Computed values

Task: estimate the r2SCAN+rVV10 result for trifluoroacetylacetone (enol) adsorbed on bare monoclinic HfO2(-111) (molecular adsorption, coverage 0.76 nm⁻²) (remark: at best metastable, as a reacted form is lower in r2SCAN+rVV10).
Answer: shortest O_ads–Hf_surf bond distance 2.04 Å, shortest C_ads–O_surf bond distance 1.37 Å, largest change in C–O bond distance upon adsorption 0.187 Å, largest change in d(C–C) from the free to the adsorbed molecule 0.123 Å and largest change in O–H bond distance upon adsorption -0.067 Å